Calculated properties

Task: estimate the r2SCAN result for CsMnHfS$_{3}$ (No. 63).
Answer: magnitude of the Mn spin magnetic moment with spin-orbit coupling 3.70 Bohr magnetons, magnitude of the Hf spin magnetic moment with spin-orbit coupling 0.19 Bohr magnetons and net spin magnetic moment including spin–orbit interaction 4.00 μB per formula unit

Task: estimate the r2SCAN result for Ca$_{8}$InN$_{4}$ (No. 87).
Answer: magnitude of the N quadrupole coupling constant 0.481 MHz and highest pure quadrupole resonance frequency of nitrogen 0.477 MHz

Task: estimate the r²SCAN+U result for BiMnSbO$_{6}$ (No. 163).
Answer: VB1–VB2 splitting in the spin channel of the VBM 0.29 eV

Q: What does HSE06 give for Zn$_{2}$PaBr$_{8}$ (No. 12)?
A: The theoretical E$_{gap}$ is 3.26 eV.

Q: What does r²SCAN shifted to the HSE06 gap give for CaLaCuSeS$_{2}$ (No. 63)?
A: The refractive index extrapolated to infinite wavelength is 2.47, the electronic part of the relative permittivity (ε$_{el}$) is 6.11, the n at 589 nm is 2.66, the long-wavelength birefringence is 0.084, the Δn at 589 nm is 0.074 and the absorption threshold for vertical transitions at α = 1 μm⁻¹ is 2.63 eV.

Task: estimate the r2SCAN result for CaRhIO$_{6}$ (No. 163).
Answer: conduction-band density-of-states effective mass 1.1 m0, effective density of states at the conduction band edge at room temperature 2.8e+19 cm⁻³, splitting between the lowest and second-lowest conduction bands 0.46 eV, effective mass of a hole (m*$_{h}$) 7.0 m0, valence-band density-of-states effective mass 20 m0 and effective density of states in the valence band at room temperature 2.3e+21 cm⁻³

Q: What does r²SCAN+rVV10 give for RbAg$_{2}$As$_{3}$Se$_{6}$ (No. 14)?
A: The theoretical E$_{gap}$ is 1.33 eV.

Q: What does r²SCAN+U give for monoclinic Ce$_{2}$Si$_{2}$O$_{7}$?
A: The elastic tensor component C$_{44}$ is 50.4 GPa, the elastic tensor component C$_{55}$ is 41.6 GPa, the elastic tensor component C$_{66}$ is 15.9 GPa, the elastic tensor component C$_{15}$ is -19.5 GPa, the elastic tensor component C$_{25}$ is -3.0 GPa and the elastic tensor component C$_{35}$ is -20.7 GPa.

Q: What does r2SCAN give for K$_{3}$Ta$_{2}$AsS$_{11}$ (No. 9)?
A: The conduction-band density-of-states effective mass is 3.8 m0, the effective density of states at the conduction band edge at room temperature is 1.9e+20 cm⁻³, the splitting between the lowest and second-lowest conduction bands is 0.00 eV, the effective mass of a hole (m*$_{h}$) is 10 m0, the valence-band density-of-states effective mass is 7.5 m0 and the effective density of states in the valence band at room temperature is 5.2e+20 cm⁻³.

Q: What does r2SCAN give for Na$_{3}$In$_{2}$GaO$_{6}$ (No. 12)?
A: The hole effective mass along [010] is 2.3 m0, the effective hole mass parallel to a is 2.4 m0 and the effective mass of holes along c* is 21 m0.

Task: estimate the r²SCAN+rVV10 result for TlSnSe3 (P-1).
Answer: hull distance 30 meV/atom, cohesive energy E$_{c}$ 3.18 eV/atom, mass per unit volume 6.37 g/cm3 and formation energy per atom including spin-orbit coupling -0.360 eV/atom

Q: What does r2SCAN give for Rb$_{2}$Cd$_{2}$PoO$_{6}$ (No. 12)?
A: The electric field gradient V$_{zz}$ at Po is 6.55 ×10²¹ V/m² and the EFG asymmetry parameter η at the Po site is 0.52.

Q: What does r2SCAN give for InRh$_{2}$Te$_{3}$ (No. 164)?
A: The reflectance at 450 nm is 53 %, the reflectance at 550 nm is 52 %, the reflectance at 633 nm is 52 % and the reflectance at 650 nm is 52 %.

Q: What does r2SCAN give for Ba$_{3}$Sc$_{2}$O$_{5}$S (No. 123)?
A: The bulk modulus K is 88 GPa.

Q: What does r2SCAN give for AgNi$_{2}$Se$_{3}$ (No. 164)?
A: The small-sphere absorption in water over the 400–700 nm range is 18 μm²/μm³ and the small-sphere absorption in water over the 700–1350 nm range is 3.9 μm²/μm³.

Q: What does r2SCAN give for LiCuZrSeS$_{2}$ (No. 63)?
A: The minimum copper–sulfur bond distance d$_{min}$ is 2.25 Å, the minimum copper–selenium bond distance d$_{min}$ is 2.42 Å, the minimum zirconium–sulfur bond distance d$_{min}$ is 2.57 Å and the minimum lithium–sulfur bond distance d$_{min}$ is 2.82 Å.

Q: What does r2SCAN give for La2LuRhO6 (P21/c)?
A: The electron band mass is 1.30 m0.

Task: estimate the r2SCAN result for GeV$_{2}$S$_{4}$ (No. 12).
Answer: elastic tensor component C$_{46}$ 1.4 GPa

Q: What does r²SCAN+rVV10 give for C$_{12}$H$_{8}$F$_{2}$N$_{2}$ (No. 14)?
A: The electric field gradient V$_{zz}$ at N is -11.0 ×10²¹ V/m², the EFG asymmetry parameter η at the N site is 0.27, the magnitude of the N quadrupole coupling constant is 5.42 MHz, the highest pure quadrupole resonance frequency of nitrogen is 4.43 MHz, the electric field gradient V$_{zz}$ at F is 27.4 ×10²¹ V/m² and the EFG asymmetry parameter η at the F site is 0.21.

Task: estimate the r2SCAN result for YRhIr2B (P4/mmm).
Answer: number of electrons in occupied 4d states per Y atom 2.0, centroid of the occupied Y 4d PDOS (E$_{F}$ = 0) -3.07 eV, number of electrons in occupied 4d states per Rh atom 8.3, centroid of the occupied Rh 4d PDOS (E$_{F}$ = 0) -2.80 eV, number of electrons in occupied 5d states per Ir atom 7.9 and centroid of the occupied Ir 5d PDOS (E$_{F}$ = 0) -3.05 eV

Q: What does r2SCAN give for V5CrAl2 (I4/mmm)?
A: The formation energy per atom is -0.15 eV/atom.

Task: estimate the r2SCAN result for AgAsF$_{6}$ (No. 148).
Answer: electric field gradient V$_{zz}$ at F 19.8 ×10²¹ V/m² and EFG asymmetry parameter η at the F site 0.11

Task: estimate the r²SCAN+rVV10 shifted to the HSE06 gap result for Ba2TiS4 (P21/m).
Answer: absorption threshold for vertical transitions at α = 1 μm⁻¹ 3.42 eV, theoretical onset–gap separation (E$_{onset}$ − E$_{gap}$) 0.12 eV, absorption threshold for vertical transitions at α = 10 μm⁻¹ 3.61 eV, α$_{direct}$ at λ = 589 nm 0.00 per μm and ideal solar cell efficiency η (thickness L = 0.5 μm, direct absorption) 1.7 %

Q: What does r2SCAN give for Pd$_{6}$PtAg (No. 123)?
A: The NN Pd–Pd separation is 2.76 Å, the minimum palladium–platinum bond distance d$_{min}$ is 2.76 Å and the minimum palladium–silver bond distance d$_{min}$ is 2.78 Å.

Task: estimate the r²SCAN+rVV10 result for Ba$_{2}$RhZnN (No. 11).
Answer: PDOS(E$_{F}$) of barium 5d orbitals per eV per atom of Ba 0.16, PDOS(E$_{F}$) of rhodium 4d orbitals per eV per atom of Rh 0.30, PDOS(E$_{F}$) of zinc 3d orbitals per eV per atom of Zn 0.008 and PDOS(E$_{F}$) of nitrogen 2p orbitals per eV per atom of N 0.21

Task: estimate the r2SCAN result for Y$_{2}$CuAs (No. 38) (remark: metallic, and in good metals electrons carry most of the heat).
Answer: Pugh's ratio B/G 1.58, longitudinal speed of sound 5.10 km/s, transverse sound velocity 2.99 km/s, v$_{m}$ 3.31 km/s, Debye temperature T$_{D}$ 352 K and minimum lattice thermal conductivity 0.78 W/mK

Task: estimate the r2SCAN result for SrNi$_{6}$Al$_{12}$ (No. 166).
Answer: Im ε$_{inter}$ at ħω = 0.5 eV 79, Im ε$_{inter}$ at ħω = 0.75 eV 54, Im ε$_{inter}$ at ħω = 1 eV 38, Im ε$_{inter}$ at ħω = 1.25 eV 36, Im ε$_{inter}$ at ħω = 1.5 eV 35 and Im ε$_{inter}$ at ħω = 2 eV 27

Task: estimate the r2SCAN result for Mg$_{5}$Pt$_{6}$Ge (No. 65).
Answer: DOS at E$_{F}$ with SOC 0.22 per eV per atom

Q: What does r2SCAN give for BaMg$_{6}$Cd$_{2}$ (No. 123)?
A: The plasma energy is 5.30 eV, the v$_{F}$,rms is 8.02 ×10⁵ m/s, the bulk resistivity × electron mean free path is 14.6 ×10⁻¹⁶ Ω m², the min. plasma freq. is 4.23 eV, the maximum Drude plasma frequency is 5.77 eV and the figure of merit ρλ along the optimal transport axis is 12.2 ×10⁻¹⁶ Ω m².

Q: What does r2SCAN give for MgSbAsO$_{6}$ (No. 163)?
A: The first-order pressure coefficient of the electronic gap is 39.9 meV/GPa, the theoretical derivative of the band gap with respect to ln V is -5.09 eV, the theoretical dE_g^dir/d ln V is -4.95 eV and the inverse volume compressibility is 127 GPa.

Task: estimate the r²SCAN+U+rVV10 result for Rb3AgMn2Br9 (P-3m1).
Answer: density of states at the Fermi level 0.13 per eV per atom

Q: What does r²SCAN+U give for ScGaCr2O6 (R3)?
A: The formation energy per atom is -2.68 eV/atom.